Calculated properties

PET-MAD-S 1.6 (machine-learned potential) gives Ti2TaMoNb2C6 (space group C2) (-1.5% biaxial strain parallel to (001)) a minimum optical phonon frequency ω_min at the Γ point (imaginary modes negative) of 95.07 cm⁻¹.
PBEsol predicts that CaTl2Br4 (space group C2/m) has a minimum optical phonon frequency ω_min at the Γ point (imaginary modes negative) of 27.44 cm⁻¹, a ⟨ε∞⟩ of 4.247 and a n∞ (orientational average) of 2.061.
r2SCAN predicts that CaSiAs2 (space group I-42d) has a minimum optical phonon frequency ω_min at the Γ point (imaginary modes negative) of 50.78 cm⁻¹.
PBEsol gives NbPdAl (space group I4mm) a minimum optical phonon frequency ω_min at the Γ point (imaginary modes negative) of 143.8 cm⁻¹, a phonon contribution to the basal-plane electrical resistivity at 300 K of 11.48 uOhm cm, a phonon contribution to the c-axis resistivity at 300 K of 14.49 uOhm cm, a λep of 0.184 and a mean free path le of conduction electrons at 300 K of 15.80 nm.
PBEsol gives AgCu2Ga (space group P4/mmm) (in the RhCu2Ga lattice) (remark: doubtful: differences from other cells or methods may come from unequal k-meshes, smearings or other settings) a minimum optical phonon frequency ω_min at the Γ point (imaginary modes negative) of 110.6 cm⁻¹.
HSE06 predicts that NiZrF6 (space group Fm-3m) (+1.5% biaxial strain parallel to (001)) has a minimum optical phonon frequency ω_min at the Γ point (imaginary modes negative) of 48.97 cm⁻¹.
r2SCAN predicts that hafnium silicate (space group I4_1/a) (in the TiSiO4 lattice) has a minimum optical phonon frequency ω_min at the Γ point (imaginary modes negative) of 166.9 cm⁻¹, a ⟨ε∞⟩ of 3.993, a n∞ (orientational average) of 1.998 and an optical birefringence (extraordinary minus ordinary) of 0.005. Experiment gives unstrained HfSiO4 (phase not stated) an electronic permittivity of 3.8.
PBEsol predicts that NiGe3Se2Te2 (space group Cm) (in the SnGe3Se2Te2 lattice) has a minimum optical phonon frequency ω_min at the Γ point (imaginary modes negative) of 32.62 cm⁻¹.
PBEsol predicts that D022 vanadium trialuminide ((110) plane strained biaxially by +1%, remaining dimensions unchanged) has a minimum optical phonon frequency ω_min at the Γ point (imaginary modes negative) of 213.0 cm⁻¹.
PBEsol predicts that BeCu2SnTe4 (space group I-4) has a minimum optical phonon frequency ω_min at the Γ point (imaginary modes negative) of 55.51 cm⁻¹, a lattice thermal conductivity at 300 K, averaged over x, y and z of 9.602 W/m-K, a κ_lat ⊥ c at 300 K of 9.987 W/m-K, a κL along the c axis at 300 K of 8.830 W/m-K and an isotropic average of the lattice thermal conductivity tensor at 300 K in the absence of isotopic disorder of 9.865 W/m-K.
MACE-MPA-0 (machine-learned potential) predicts that Si5GeSn4 (space group R3m) (2 GPa) has a minimum optical phonon frequency ω_min at the Γ point (imaginary modes negative) of 36.60 cm⁻¹.
MACE-MPA-0+D3(BJ) (machine-learned potential) predicts that w-boron nitride (+3.38% [1-100]/[11-20] shear strain) has a minimum optical phonon frequency ω_min at the Γ point (imaginary modes negative) of 482.3 cm⁻¹.
MACE-MPA-0+D3(BJ) (machine-learned potential) predicts that Ga2Al3As3Sb2 (space group Imm2) has a minimum optical phonon frequency ω_min at the Γ point (imaginary modes negative) of 52.58 cm⁻¹.
HSE06 gives La3YO (space group Pm-3m) (2 GPa) a minimum optical phonon frequency ω_min at the Γ point (imaginary modes negative) of 93.93 cm⁻¹.
BEEF-vdW predicts that PbSnSeS (space group Pmm2) (+3% biaxial strain parallel to (100)) has a minimum optical phonon frequency ω_min at the Γ point (imaginary modes negative) of -107.7 cm⁻¹.
HSE06 predicts that L10 NiFe (space group P4/mmm) (+1.5% biaxial strain in the (110) plane, other dimensions held) (remark: doubtful: it relaxed to a cell whose proportions differ from the given one's by over 8%) has a minimum optical phonon frequency ω_min at the Γ point (imaginary modes negative) of 202.4 cm⁻¹.